Relaxed structures from a DFT study of these cases:
- the reaction YCl3* + CH3CN(g) → YCl3(CH3CN)* at a top Y atom (originally bonded to 5 O) on bare bixbyite Y2O3(111)
- the reaction YCl3(CH3CN)* + 3 H* (on O) → Y vacancy holding 3 H + YCl3(CH3CN)(g) at a top Y atom (originally bonded to 5 O) on bare bixbyite Y2O3(111)
- the reaction Y* + 3 HCl(g) + CH3CN(g) → Y vacancy holding 3 H + YCl3(CH3CN)(g) at a top Y atom (originally bonded to 5 O) on bare bixbyite Y2O3(111)
- the etch reaction 1/2 Y2O3(s) + 3 HCl(g) + CH3CN(g) → YCl3(CH3CN)(g) + 1.5 H2O(g) of bulk Y2O3 (Ia-3)
- a top Y atom (originally bonded to 5 O) carrying 3 Cl (the surface has 3 H on its O atoms) on bare bixbyite Y2O3(111)
- a top Y atom (originally bonded to 5 O) carrying 3 Cl and 1 CH3CN (the surface has 3 H on its O atoms) on bare bixbyite Y2O3(111)

They can include metastable forms and reference structures, such as a clean host or a free molecule. Learned potentials proposed many of the starting structures, and made any amorphous part.

A slab (C2Cl3H6NO72Y48), relaxed in r2SCAN+rVV10 with the first 40 atoms held:
132
Lattice="14.9658 0 0 -7.4829 12.9608 0 0 0 27.5" pbc="T T F"
O -0.028 6.558 6
O -1.793 9.699 6
O 1.81 9.658 6
O 3.585 6.307 6.317
O -3.818 6.697 6.316
O 0.222 12.912 6.317
O 9.199 3.11 6.449
O 7.665 6.412 6.45
O 10.955 0.029 6.457
O 5.573 3.434 6.451
O 2.027 3.454 6.459
O 9.457 9.473 6.458
Y -0.003 8.639 6.75
Y 7.278 2.026 6.811
Y 9.565 5.29 6.811
Y 5.596 5.64 6.811
Y -1.866 5.791 6.893
Y 3.394 8.45 6.894
Y -1.538 11.675 6.894
Y 11.103 2.109 7.04
Y 3.754 2.286 7.041
Y 1.62 5.534 7.039
Y 7.582 8.562 7.041
Y -3.504 8.785 7.039
Y 1.873 11.597 7.039
Y 0.318 2.337 7.259
Y -5.621 11.512 7.259
Y 5.294 12.068 7.259
O 1.976 0.774 7.368
O 13.301 1.325 7.368
O 7.161 10.857 7.368
O 5.379 0.816 7.641
O 11.563 4.25 7.64
O 5.496 7.889 7.642
O -0.355 4.382 7.806
O 3.86 10.463 7.805
O -3.515 11.071 7.805
O -1.696 7.598 8.076
O 1.743 7.694 8.076
O -0.058 10.624 8.076
O 7.564 2.278 8.994
O 5.682 5.283 8.963
O 9.212 5.385 8.984
O 10.997 1.91 9.231
O 3.605 2.48 9.203
O 7.83 8.56 9.207
O 1.97 5.147 9.346
O -4.057 8.654 9.351
O -5.808 11.651 9.435
O 5.527 12.148 9.444
O 2.057 12.154 9.378
O 0.257 2.091 9.46
Y 2.14 0.879 9.809
Y 11.011 4.162 9.815
Y 5.865 7.422 9.801
Y 7.183 10.655 9.805
Y 5.607 1.328 9.855
Y 13.088 1.371 9.919
Y -0.004 4.325 9.995
Y 7.459 4.306 10.022
Y -3.748 10.796 10.009
Y 3.73 10.778 9.992
Y 3.922 4.493 10.178
Y 1.809 7.293 10.202
Y 9.388 7.285 10.24
Y -2.138 7.766 10.176
Y 0.305 10.936 10.216
Y 9.103 1.199 10.285
O -0.292 6.525 10.599
O 5.478 9.427 10.643
O 2.003 9.484 10.643
O -1.717 9.946 10.564
O -2.01 3.482 10.715
O -3.45 12.946 10.691
O 11.357 6.167 10.813
O 3.923 6.761 10.762
O 7.196 0.046 10.855
O 5.674 3.287 10.983
O 9.268 3.397 11.122
O 7.434 6.343 11.069
O 1.658 1.023 11.943
O 7.513 10.977 11.962
O 13.036 0.926 12.144
H 9.479 4.687 12.121
O 0.33 4.238 12.234
O -4 10.526 12.226
O 3.813 11.131 12.164
O 3.327 4.384 12.342
O 9.575 7.818 12.408
O 9.575 0.875 12.461
O -1.946 7.86 12.641
O 0.237 10.687 12.551
O 1.616 7.387 12.714
Y -1.877 10.075 12.75
Y -0.298 6.321 12.769
Y 3.766 6.549 12.929
Y 2.21 9.663 12.924
Y 5.638 9.861 12.864
Y -1.517 3.13 12.95
Y -3.662 6.48 13.017
Y -3.96 12.808 12.993
O 7.087 2.129 13.09
Y 1.887 2.843 13.121
O 9.502 5.044 13.05
Y 0.038 0.03 13.19
Y 5.339 3.402 13.171
Y 9.026 9.909 13.151
Y -0.044 12.892 13.157
O 5.676 5.618 13.331
Y 7.638 6.57 13.273
Y 3.828 12.882 13.361
Y 9.009 2.819 13.487
O 4.047 8.591 13.511
O -2.02 5.166 13.559
O -1.99 12.085 13.595
O 3.793 1.944 13.693
O 7.258 8.652 13.71
O 0.053 2.062 14.018
O -5.728 11.915 14.018
O 5.761 11.802 14.26
O 2.471 11.365 14.44
Cl 11.482 2.39 14.771
H 5.816 11.595 15.198
H 2.021 11.699 15.223
Cl 7.714 4.511 15.344
N 10.645 6.891 15.424
Cl 8.502 0.874 15.541
C 10.546 6.094 16.254
H 10.933 4.185 16.933
C 10.445 5.098 17.284
H 9.391 4.878 17.459
H 10.928 5.452 18.196

A slab (C2Cl3H6NO72Y48), relaxed in r2SCAN+rVV10 with the first 40 atoms held:
132
Lattice="14.9658 0 0 -7.4829 12.9608 0 0 0 27.5" pbc="T T F"
O -0.028 6.558 6
O -1.793 9.699 6
O 1.81 9.658 6
O 3.585 6.307 6.317
O -3.818 6.697 6.316
O 0.222 12.912 6.317
O 9.199 3.11 6.449
O 7.665 6.412 6.45
O 10.955 0.029 6.457
O 5.573 3.434 6.451
O 2.027 3.454 6.459
O 9.457 9.473 6.458
Y -0.003 8.639 6.75
Y 7.278 2.026 6.811
Y 9.565 5.29 6.811
Y 5.596 5.64 6.811
Y -1.866 5.791 6.893
Y 3.394 8.45 6.894
Y -1.538 11.675 6.894
Y 11.103 2.109 7.04
Y 3.754 2.286 7.041
Y 1.62 5.534 7.039
Y 7.582 8.562 7.041
Y -3.504 8.785 7.039
Y 1.873 11.597 7.039
Y 0.318 2.337 7.259
Y -5.621 11.512 7.259
Y 5.294 12.068 7.259
O 1.976 0.774 7.368
O 13.301 1.325 7.368
O 7.161 10.857 7.368
O 5.379 0.816 7.641
O 11.563 4.25 7.64
O 5.496 7.889 7.642
O -0.355 4.382 7.806
O 3.86 10.463 7.805
O -3.515 11.071 7.805
O -1.696 7.598 8.076
O 1.743 7.694 8.076
O -0.058 10.624 8.076
O 7.555 2.306 8.976
O 5.657 5.279 8.969
O 9.215 5.36 8.984
O 11.004 1.919 9.223
O 3.604 2.492 9.205
O 7.832 8.566 9.198
O 2.048 12.126 9.331
O 1.974 5.149 9.365
O -4.053 8.649 9.356
O -5.8 11.647 9.435
O 5.523 12.151 9.443
O 0.259 2.096 9.459
Y 2.14 0.881 9.811
Y 5.598 1.338 9.835
Y 11.037 4.161 9.796
Y 5.847 7.436 9.798
Y 7.184 10.662 9.8
Y 13.1 1.374 9.914
Y 0.003 4.33 10.009
Y 7.413 4.33 10.003
Y -3.731 10.799 10.01
Y 3.732 10.771 9.995
Y 9.11 1.136 10.212
Y 3.917 4.488 10.217
Y 1.8 7.298 10.22
Y 9.382 7.279 10.211
Y -2.158 7.761 10.208
Y 0.303 10.942 10.229
O -0.311 6.531 10.618
O 5.491 9.431 10.644
O 2 9.489 10.647
O -1.698 9.93 10.582
O -2.006 3.49 10.709
O -3.452 12.948 10.666
O 7.168 0.085 10.835
O 11.323 6.127 10.837
O 3.918 6.765 10.78
O 5.707 3.263 11.017
O 7.437 6.366 11.021
O 9.267 3.401 11.074
O 1.677 1.054 11.945
O 7.527 11 11.949
H 8.962 3.131 11.959
O 13.074 0.943 12.127
O -3.961 10.544 12.228
O 3.845 11.095 12.161
O 9.58 0.629 12.252
O 0.329 4.249 12.252
O 3.354 4.397 12.38
O 9.58 7.795 12.388
O 0.271 10.739 12.557
O 1.601 7.392 12.727
O -2.037 7.847 12.695
Y -0.345 6.341 12.791
Y -1.835 10.108 12.77
Y 2.226 9.688 12.935
Y 5.65 9.882 12.878
Y -1.508 3.121 12.959
Y 11.171 6.309 13.015
Y 3.78 6.555 12.956
Y -3.92 12.83 12.97
Y 7.557 0.071 13.114
Y 1.915 2.858 13.145
Y 9.05 9.945 13.12
Y 0.059 0.044 13.193
Y 5.412 3.421 13.229
Y 7.658 6.643 13.214
O 7.456 2.45 13.267
O 5.724 5.639 13.313
Y 3.817 12.913 13.279
O 4.064 8.597 13.526
O -1.917 12.175 13.511
O -2.057 5.141 13.558
O 3.846 1.952 13.662
O 7.304 8.716 13.734
O 9.294 5.232 13.842
O 0.069 2.07 14.032
O -5.695 11.93 14.003
O 5.776 11.829 14.238
O 2.501 11.418 14.438
Cl 11.347 2.377 14.68
Y 8.715 3.325 14.717
H 5.788 11.638 15.18
H 2.053 11.705 15.24
Cl 8.32 0.718 15.76
Cl 6.408 3.983 15.878
N 9.489 3.764 17.137
C 8.87 3.159 17.899
H 7.078 2.264 18.335
C 8.051 2.405 18.81
H 8.503 1.431 18.993
H 7.931 2.946 19.748

A slab (C2Cl3H6NO72Y48), relaxed in r2SCAN+rVV10 with the first 40 atoms held:
132
Lattice="14.9658 0 0 -7.4829 12.9608 0 0 0 27.5" pbc="T T F"
O -0.028 6.558 6
O -1.793 9.699 6
O 1.81 9.658 6
O 3.585 6.307 6.317
O -3.818 6.697 6.316
O 0.222 12.912 6.317
O 9.199 3.11 6.449
O 7.665 6.412 6.45
O 10.955 0.029 6.457
O 5.573 3.434 6.451
O 2.027 3.454 6.459
O 9.457 9.473 6.458
Y -0.003 8.639 6.75
Y 7.278 2.026 6.811
Y 9.565 5.29 6.811
Y 5.596 5.64 6.811
Y -1.866 5.791 6.893
Y 3.394 8.45 6.894
Y -1.538 11.675 6.894
Y 11.103 2.109 7.04
Y 3.754 2.286 7.041
Y 1.62 5.534 7.039
Y 7.582 8.562 7.041
Y -3.504 8.785 7.039
Y 1.873 11.597 7.039
Y 0.318 2.337 7.259
Y -5.621 11.512 7.259
Y 5.294 12.068 7.259
O 1.976 0.774 7.368
O 13.301 1.325 7.368
O 7.161 10.857 7.368
O 5.379 0.816 7.641
O 11.563 4.25 7.64
O 5.496 7.889 7.642
O -0.355 4.382 7.806
O 3.86 10.463 7.805
O -3.515 11.071 7.805
O -1.696 7.598 8.076
O 1.743 7.694 8.076
O -0.058 10.624 8.076
O 7.576 2.295 9.002
O 5.653 5.281 8.972
O 9.216 5.396 8.963
O 10.991 1.932 9.23
O 3.62 2.477 9.216
O 7.829 8.565 9.203
O 1.98 5.138 9.356
O -4.057 8.645 9.355
O -5.796 11.646 9.433
O 2.036 12.161 9.375
O 5.513 12.152 9.444
O 0.271 2.087 9.457
Y 2.141 0.876 9.809
Y 11.06 4.177 9.764
Y 5.84 7.446 9.813
Y 7.172 10.654 9.818
Y 5.623 1.327 9.86
Y 13.096 1.377 9.909
Y 0.012 4.311 10.006
Y 7.416 4.338 9.985
Y -3.749 10.783 10.002
Y 3.721 10.769 10.001
Y 3.917 4.483 10.23
Y 1.787 7.29 10.21
Y 9.373 7.279 10.219
Y -2.153 7.742 10.184
Y 0.289 10.952 10.222
Y 9.13 1.189 10.316
O -0.319 6.504 10.609
O 5.469 9.44 10.643
O 1.956 9.483 10.635
O -1.721 9.909 10.58
O -1.999 3.502 10.695
O -3.432 12.924 10.687
O 11.335 6.133 10.812
O 3.895 6.765 10.769
O 7.202 0.077 10.927
O 5.715 3.252 11.019
O 7.451 6.361 11.017
O 9.296 3.486 11.068
H 9.34 3.947 11.939
O 7.576 10.929 11.943
O 1.689 1 11.951
O 13.07 0.975 12.09
O 0.329 4.217 12.25
O 3.737 11.068 12.155
O -3.939 10.55 12.257
O 9.629 0.785 12.387
O 3.321 4.363 12.388
O 9.606 7.758 12.431
O 0.176 10.693 12.542
O 1.576 7.378 12.697
O -2.02 7.827 12.68
Y -0.335 6.294 12.779
Y -1.871 9.995 12.753
Y 3.756 6.558 12.941
Y 2.183 9.665 12.911
Y -4.045 12.812 12.931
Y -1.512 3.085 12.959
Y 11.184 6.258 12.97
Y 5.634 9.902 12.955
Y 1.888 2.811 13.148
O 5.682 5.622 13.149
Y 9.026 9.879 13.149
Y 5.395 3.379 13.216
Y 7.637 6.542 13.22
Y 0.297 12.934 13.186
Y 3.955 12.845 13.329
Y 7.44 12.91 13.281
O 7.262 2.2 13.356
O 9.35 4.966 13.431
O -2.049 5.121 13.566
O 3.992 8.599 13.564
O 3.833 1.886 13.688
O 7.289 8.621 13.707
O -1.95 12.09 13.869
O 0.053 2.039 14.033
O 5.736 11.795 14.043
O -5.695 11.885 14.015
O 2.154 11.587 14.298
Y 8.812 3.1 14.456
Cl 11.465 2.266 14.782
H -1.973 12.43 14.772
H 1.976 11.736 15.232
Cl 6.798 4.406 15.608
Cl 8.184 0.749 15.92
N 9.654 3.829 16.79
C 9.533 3.205 17.75
H 9.188 1.365 18.594
C 9.357 2.391 18.925
H 8.489 2.732 19.488
H 10.245 2.435 19.555

A slab (C2Cl3H6NO72Y48), relaxed in r2SCAN+rVV10 with the first 40 atoms held:
132
Lattice="14.9658 0 0 -7.4829 12.9608 0 0 0 27.5" pbc="T T F"
O -0.028 6.558 6
O -1.793 9.699 6
O 1.81 9.658 6
O 3.585 6.307 6.317
O -3.818 6.697 6.316
O 0.222 12.912 6.317
O 9.199 3.11 6.449
O 7.665 6.412 6.45
O 10.955 0.029 6.457
O 5.573 3.434 6.451
O 2.027 3.454 6.459
O 9.457 9.473 6.458
Y -0.003 8.639 6.75
Y 7.278 2.026 6.811
Y 9.565 5.29 6.811
Y 5.596 5.64 6.811
Y -1.866 5.791 6.893
Y 3.394 8.45 6.894
Y -1.538 11.675 6.894
Y 11.103 2.109 7.04
Y 3.754 2.286 7.041
Y 1.62 5.534 7.039
Y 7.582 8.562 7.041
Y -3.504 8.785 7.039
Y 1.873 11.597 7.039
Y 0.318 2.337 7.259
Y -5.621 11.512 7.259
Y 5.294 12.068 7.259
O 1.976 0.774 7.368
O 13.301 1.325 7.368
O 7.161 10.857 7.368
O 5.379 0.816 7.641
O 11.563 4.25 7.64
O 5.496 7.889 7.642
O -0.355 4.382 7.806
O 3.86 10.463 7.805
O -3.515 11.071 7.805
O -1.696 7.598 8.076
O 1.743 7.694 8.076
O -0.058 10.624 8.076
O 7.521 2.286 8.962
O 5.663 5.278 8.98
O 9.211 5.401 8.974
O 11.013 1.894 9.206
O 3.63 2.487 9.222
O 7.827 8.571 9.202
O 2.039 12.133 9.343
O 1.987 5.143 9.372
O -4.054 8.65 9.352
O -5.795 11.654 9.433
O 5.522 12.155 9.448
O 0.268 2.101 9.461
Y 2.141 0.881 9.826
Y 10.973 4.138 9.837
Y 5.853 7.444 9.805
Y 7.184 10.663 9.815
Y 5.6 1.334 9.857
Y 13.101 1.384 9.913
Y -0.007 4.328 10.001
Y 7.487 4.324 10.037
Y -3.744 10.796 10.004
Y 3.74 10.776 9.997
Y 9.085 1.205 10.128
Y 3.939 4.495 10.218
Y 1.802 7.289 10.213
Y 9.38 7.293 10.215
Y -2.163 7.748 10.193
Y 0.302 10.941 10.209
O -0.31 6.532 10.618
O 1.989 9.485 10.639
O -1.709 9.922 10.57
O -2.009 3.502 10.705
O 5.481 9.448 10.659
O -3.43 12.937 10.674
O 3.92 6.771 10.788
O 7.24 0.101 10.927
O 11.313 6.133 10.85
O 9.228 3.328 11.021
O 7.443 6.374 11.041
O 5.736 3.251 11.071
O 7.581 10.984 11.942
O 1.704 1.045 11.957
O 13.062 0.999 12.123
O 0.341 4.251 12.247
O -3.954 10.551 12.232
O 3.747 11.138 12.161
O 9.695 0.859 12.307
H 9.769 1.824 12.393
H 8.029 2.841 12.399
O 3.379 4.41 12.412
O 9.587 7.807 12.398
O 0.24 10.691 12.518
O 1.603 7.397 12.72
O -2.036 7.843 12.701
Y -0.337 6.334 12.787
Y -1.87 10.078 12.751
Y -1.499 3.127 12.949
Y 2.212 9.68 12.905
Y 5.668 9.951 12.947
Y 11.189 6.339 13.018
Y 3.785 6.601 12.961
Y -3.912 12.835 12.984
Y 1.901 2.841 13.144
Y 9.06 9.951 13.145
O 7.576 2.592 13.24
Y 5.343 3.484 13.238
Y 7.659 6.684 13.225
Y 0.146 12.815 13.2
O 5.718 5.676 13.347
Y -7.46 12.955 13.281
Y 4.037 12.846 13.392
O -1.872 12.154 13.548
O -2.053 5.148 13.564
O 4.03 8.646 13.56
O 3.855 1.963 13.687
O 7.308 8.724 13.746
O 0.064 2.08 14.038
O 9.317 5.331 13.981
O -5.65 11.933 14.021
O 5.775 11.834 14.075
O 2.138 11.654 14.272
Cl 11.313 2.4 14.693
Y 8.803 3.499 14.875
H 1.955 11.822 15.203
Cl 8.153 0.894 15.791
Cl 6.412 4.017 15.881
N 9.473 3.813 17.267
C 8.832 3.222 18.022
H 6.956 2.696 18.676
H 8.182 1.419 18.793
C 7.997 2.484 18.93
H 8.202 2.779 19.96

A slab (C2Cl3H6NO72Y48), relaxed in r2SCAN+rVV10 with the first 40 atoms held:
132
Lattice="14.9658 0 0 -7.4829 12.9608 0 0 0 27.5" pbc="T T F"
O -0.028 6.558 6
O -1.793 9.699 6
O 1.81 9.658 6
O 3.585 6.307 6.317
O -3.818 6.697 6.316
O 0.222 12.912 6.317
O 9.199 3.11 6.449
O 7.665 6.412 6.45
O 10.955 0.029 6.457
O 5.573 3.434 6.451
O 2.027 3.454 6.459
O 9.457 9.473 6.458
Y -0.003 8.639 6.75
Y 7.278 2.026 6.811
Y 9.565 5.29 6.811
Y 5.596 5.64 6.811
Y -1.866 5.791 6.893
Y 3.394 8.45 6.894
Y -1.538 11.675 6.894
Y 11.103 2.109 7.04
Y 3.754 2.286 7.041
Y 1.62 5.534 7.039
Y 7.582 8.562 7.041
Y -3.504 8.785 7.039
Y 1.873 11.597 7.039
Y 0.318 2.337 7.259
Y -5.621 11.512 7.259
Y 5.294 12.068 7.259
O 1.976 0.774 7.368
O 13.301 1.325 7.368
O 7.161 10.857 7.368
O 5.379 0.816 7.641
O 11.563 4.25 7.64
O 5.496 7.889 7.642
O -0.355 4.382 7.806
O 3.86 10.463 7.805
O -3.515 11.071 7.805
O -1.696 7.598 8.076
O 1.743 7.694 8.076
O -0.058 10.624 8.076
O 5.648 5.284 8.943
O 7.625 2.294 9.017
O 9.225 5.336 9.01
O 3.637 2.447 9.206
O 7.807 8.558 9.223
O 10.944 1.996 9.262
O 2.01 5.107 9.303
O 0.253 2.057 9.443
O -4.053 8.632 9.362
O -5.807 11.662 9.44
O 2.031 12.14 9.377
O 5.505 12.15 9.458
Y 5.593 1.294 9.829
Y 11.168 4.275 9.765
Y 5.779 7.473 9.829
Y 2.127 0.877 9.887
Y 13.091 1.384 9.894
Y 7.35 4.383 9.908
Y 7.201 10.651 9.883
Y 0.038 4.287 9.994
Y -3.749 10.776 10.014
Y 3.73 10.784 10.016
Y 3.913 4.457 10.18
Y 1.831 7.217 10.196
Y 9.384 7.272 10.248
Y -2.064 7.737 10.216
Y 0.248 10.864 10.229
Y 9.116 1.102 10.253
O -0.252 6.43 10.59
O 1.97 9.454 10.564
O -1.736 9.928 10.644
O -1.985 3.493 10.66
O 5.425 9.466 10.688
O -3.427 12.946 10.705
O 3.929 6.676 10.849
O 7.192 0.009 10.867
O -3.58 6.218 10.853
O 5.78 3.223 10.99
O 7.307 6.347 11.027
Cl 9.325 3.88 11.789
O 1.683 1.025 12.019
O 7.568 10.881 12.012
O 12.979 0.985 12.075
O 0.306 4.108 12.177
O -4.066 10.526 12.17
O 3.577 11.099 12.243
O 3.396 4.224 12.254
O 9.578 1.006 12.391
O 9.457 7.598 12.413
O 1.631 7.368 12.492
O -1.779 7.77 12.566
O 0.23 10.598 12.671
Y -0.17 6.159 12.848
Y 2.15 9.47 12.768
Y -1.534 3.092 12.949
Y -2.048 9.965 12.903
Y 5.606 9.903 12.991
Y -4.031 12.806 13.007
Y 5.311 3.308 13.135
Y 3.613 6.367 13.113
Y -3.565 6.649 13.119
Y -0.095 12.777 13.095
Y 7.501 6.626 13.21
Y 1.851 2.936 13.323
Y 9.135 9.803 13.302
Y 3.967 12.918 13.313
Y 7.483 12.891 13.296
O -2.056 5.145 13.539
O 3.974 8.498 13.546
O 7.067 2.012 13.601
O 5.652 5.45 13.589
O -2.028 12.048 13.637
O 7.225 8.624 13.758
O 3.787 1.915 13.853
O -0.01 2.023 14.044
O 5.667 11.823 14.039
Y 9.052 2.353 14.095
O -5.706 11.859 14.079
O 1.801 5.222 14.347
O -3.741 8.758 14.34
O 9.214 0.049 14.679
Cl 9.303 5.19 14.787
Cl 11.642 2.236 14.954
H 1.689 5.303 15.298
H -3.662 8.782 15.297
H 5.052 1.563 15.648
H 1.678 12.822 15.621
N 8.018 2.202 16.435
C 5.519 1.542 16.649
C 6.906 1.912 16.551
H 5.431 0.531 17.047
H 4.989 2.234 17.305

A slab (C2Cl3H6NO72Y48), relaxed in r2SCAN+rVV10 with the first 40 atoms held:
132
Lattice="14.9658 0 0 -7.4829 12.9608 0 0 0 27.5" pbc="T T F"
O -0.028 6.558 6
O -1.793 9.699 6
O 1.81 9.658 6
O 3.585 6.307 6.317
O -3.818 6.697 6.316
O 0.222 12.912 6.317
O 9.199 3.11 6.449
O 7.665 6.412 6.45
O 10.955 0.029 6.457
O 5.573 3.434 6.451
O 2.027 3.454 6.459
O 9.457 9.473 6.458
Y -0.003 8.639 6.75
Y 7.278 2.026 6.811
Y 9.565 5.29 6.811
Y 5.596 5.64 6.811
Y -1.866 5.791 6.893
Y 3.394 8.45 6.894
Y -1.538 11.675 6.894
Y 11.103 2.109 7.04
Y 3.754 2.286 7.041
Y 1.62 5.534 7.039
Y 7.582 8.562 7.041
Y -3.504 8.785 7.039
Y 1.873 11.597 7.039
Y 0.318 2.337 7.259
Y -5.621 11.512 7.259
Y 5.294 12.068 7.259
O 1.976 0.774 7.368
O 13.301 1.325 7.368
O 7.161 10.857 7.368
O 5.379 0.816 7.641
O 11.563 4.25 7.64
O 5.496 7.889 7.642
O -0.355 4.382 7.806
O 3.86 10.463 7.805
O -3.515 11.071 7.805
O -1.696 7.598 8.076
O 1.743 7.694 8.076
O -0.058 10.624 8.076
O 5.647 5.279 8.945
O 7.623 2.296 9.019
O 9.223 5.332 9.011
O 3.641 2.449 9.209
O 7.807 8.557 9.222
O 10.943 1.999 9.262
O 2.015 5.106 9.306
O 0.252 2.058 9.441
O -4.052 8.63 9.359
O -5.81 11.659 9.439
O 2.029 12.139 9.375
O 5.503 12.15 9.458
Y 5.59 1.295 9.836
Y 11.169 4.276 9.763
Y 5.777 7.472 9.827
Y 2.126 0.875 9.884
Y 13.093 1.384 9.894
Y 7.346 4.381 9.914
Y 7.2 10.65 9.882
Y 0.04 4.289 9.992
Y -3.75 10.775 10.012
Y 3.729 10.782 10.015
Y 9.116 1.1 10.245
Y 3.917 4.455 10.193
Y 1.834 7.217 10.197
Y 9.385 7.272 10.244
Y -2.061 7.739 10.214
Y 0.246 10.871 10.235
O -0.249 6.432 10.588
O 1.966 9.457 10.565
O -1.733 9.93 10.641
O -1.985 3.492 10.66
O 5.423 9.464 10.687
O -3.431 12.942 10.699
O -3.577 6.22 10.847
O 7.194 0.019 10.884
O 3.932 6.678 10.853
O 5.789 3.216 11.016
O 7.302 6.349 11.025
Cl 9.329 3.924 11.806
O 1.662 1.013 12.007
O 7.563 10.874 12.012
O 12.985 0.983 12.076
O 0.305 4.11 12.173
O -4.071 10.513 12.164
O 3.581 11.096 12.241
O 3.402 4.238 12.265
O 9.604 1.021 12.372
O 9.456 7.595 12.407
O 1.633 7.369 12.492
O -1.774 7.769 12.563
O 0.234 10.607 12.679
Y -0.168 6.159 12.845
Y 2.149 9.471 12.768
Y -1.528 3.091 12.946
Y -2.049 9.966 12.896
Y 5.605 9.9 12.991
Y -4.036 12.807 13.008
Y 3.616 6.366 13.118
Y -3.563 6.653 13.112
Y -0.107 12.787 13.119
Y 5.316 3.291 13.174
Y 7.5 6.625 13.203
Y 1.852 2.933 13.311
Y 9.134 9.802 13.298
Y 3.973 12.912 13.309
Y 7.483 12.89 13.294
O -2.058 5.145 13.541
O 5.656 5.452 13.612
O 3.971 8.502 13.558
O -2.033 12.042 13.608
O 7.098 2.026 13.67
O 3.768 1.91 13.787
O 7.223 8.618 13.764
O -0.009 2.023 14.044
O 5.667 11.817 14.045
Y 9.094 2.363 14.057
O -5.712 11.852 14.078
O 1.791 5.228 14.348
O -3.742 8.752 14.337
O 9.239 0.053 14.665
Cl 9.325 5.244 14.816
Cl 11.671 2.23 14.969
H 1.682 5.293 15.301
H -3.656 8.79 15.294
H 1.699 12.828 15.607
N 8.566 2.5 16.511
C 8.303 3.054 17.482
H 7.791 4.825 18.423
C 7.975 3.781 18.681
H 7.082 3.362 19.142
H 8.805 3.73 19.385

A slab (C2Cl3H6NO72Y48), relaxed in r2SCAN+rVV10 with the first 40 atoms held:
132
Lattice="14.9658 0 0 -7.4829 12.9608 0 0 0 27.5" pbc="T T F"
O -0.028 6.558 6
O -1.793 9.699 6
O 1.81 9.658 6
O 3.585 6.307 6.317
O -3.818 6.697 6.316
O 0.222 12.912 6.317
O 9.199 3.11 6.449
O 7.665 6.412 6.45
O 10.955 0.029 6.457
O 5.573 3.434 6.451
O 2.027 3.454 6.459
O 9.457 9.473 6.458
Y -0.003 8.639 6.75
Y 7.278 2.026 6.811
Y 9.565 5.29 6.811
Y 5.596 5.64 6.811
Y -1.866 5.791 6.893
Y 3.394 8.45 6.894
Y -1.538 11.675 6.894
Y 11.103 2.109 7.04
Y 3.754 2.286 7.041
Y 1.62 5.534 7.039
Y 7.582 8.562 7.041
Y -3.504 8.785 7.039
Y 1.873 11.597 7.039
Y 0.318 2.337 7.259
Y -5.621 11.512 7.259
Y 5.294 12.068 7.259
O 1.976 0.774 7.368
O 13.301 1.325 7.368
O 7.161 10.857 7.368
O 5.379 0.816 7.641
O 11.563 4.25 7.64
O 5.496 7.889 7.642
O -0.355 4.382 7.806
O 3.86 10.463 7.805
O -3.515 11.071 7.805
O -1.696 7.598 8.076
O 1.743 7.694 8.076
O -0.058 10.624 8.076
O 5.638 5.282 8.945
O 7.614 2.299 9.012
O 9.22 5.339 9.004
O 3.632 2.458 9.208
O 7.812 8.556 9.213
O 10.941 1.991 9.262
O 2.007 5.106 9.327
O 0.26 2.07 9.433
O -4.05 8.634 9.36
O -5.814 11.674 9.44
O 2.029 12.139 9.374
O 5.508 12.15 9.446
Y 5.587 1.301 9.831
Y 11.153 4.276 9.753
Y 5.782 7.472 9.827
Y 2.124 0.889 9.882
Y 13.113 1.386 9.857
Y 7.343 4.379 9.9
Y 7.197 10.644 9.856
Y 0.035 4.283 10.017
Y -3.749 10.78 10.014
Y 3.73 10.783 10.024
Y 3.92 4.462 10.196
Y 1.832 7.232 10.212
Y 9.388 7.275 10.238
Y -2.059 7.741 10.216
Y 0.25 10.878 10.24
Y 9.103 1.089 10.261
O -0.247 6.42 10.607
O 1.975 9.463 10.58
O -1.735 9.931 10.627
O 4.028 0 10.706
O 12.947 3.489 10.679
O 5.443 9.463 10.682
O 7.161 0.027 10.853
O -3.579 6.217 10.851
O 3.933 6.684 10.856
O 5.792 3.22 11.021
O 7.315 6.348 11.022
Cl 9.31 3.833 11.732
O 13.21 0.936 11.996
O 1.646 1.099 12.036
O 7.597 10.87 11.989
O 0.264 4.06 12.216
O -4.053 10.524 12.163
O 3.639 11.096 12.23
O 3.412 4.249 12.273
O 9.508 0.842 12.393
O 9.465 7.619 12.396
O 1.634 7.389 12.518
O -1.761 7.782 12.564
O 0.229 10.633 12.633
Y 2.163 9.528 12.796
Y -1.75 3.102 12.937
Y -0.164 6.148 12.855
Y -2.011 9.993 12.883
Y 5.603 9.913 12.99
Y -4.004 12.825 13.006
Y 3.632 6.394 13.117
Y -3.558 6.686 13.116
Y -0.086 12.851 13.098
Y 5.416 3.283 13.199
Y 7.509 6.639 13.202
Y 7.518 12.801 13.152
Y 11.566 0.054 13.253
Y 1.93 3 13.271
Y 9.17 9.788 13.305
O -2.065 5.172 13.57
O 5.674 5.461 13.595
O 3.989 8.512 13.557
O -2.029 12.073 13.582
O 7.218 2.058 13.699
O 3.802 1.942 13.781
O 7.241 8.635 13.756
O 11.482 2.176 13.961
Y 9.353 2.413 14.044
O 5.744 11.85 14.024
O -5.692 11.865 14.055
O -0.055 2.032 14.259
O -3.745 8.769 14.343
O 1.809 5.209 14.361
Cl 9.391 5.266 14.745
Cl 1.891 12.542 15.134
H -0.285 1.952 15.189
H 1.727 5.318 15.312
H -3.651 8.802 15.298
N 9.201 2.491 16.529
C 9.239 2.329 17.665
C 9.295 2.098 19.086
H 9.406 1.03 19.275
H 10.146 2.628 19.513
H 8.379 2.453 19.558
